* OH-terminated amorphous SiO₂ (4.1 OH nm⁻²), reaction (O)2Si(OEt)2* + H2O → (O)2Si(OH)(OEt)* + EtOH (co-reactant's ligand exchange; following O-H* + Si(OEt)4 → O-Si(OEt)3* + EtOH and then O-H* + O-Si(OEt)3* → (O)2Si(OEt)2* + EtOH; the grafted Si is bonded to two O of the surface), lateral cell size 1.45 nm²: transition-state theory on HSE06-D3(BJ)//r2SCAN+rVV10 with a ωB97M-V cluster correction (remark: r2SCAN+rVV10 missed its lab check on barriers; one patch of a glass that a learned potential made) log10 of the rate of crossing the barrier in s⁻¹ (from the gas at 1 Torr, per free site, 100 °C) -10.9, log10 of the rate of crossing the barrier in s⁻¹ (from the gas at 1 Torr, per free site, 200 °C) -8.5, log10 of the rate of crossing the barrier in s⁻¹ (from the gas at 1 Torr, per free site, 300 °C) -7.0, log10 of the rate of crossing the barrier in s⁻¹ (from the gas at 1 Torr, per free site, 400 °C) -5.8, log10 of the rate constant of crossing the barrier in s⁻¹ (from the adsorbed state, 100 °C) -6.5, log10 of the rate constant of crossing the barrier in s⁻¹ (from the adsorbed state, 200 °C) -3.0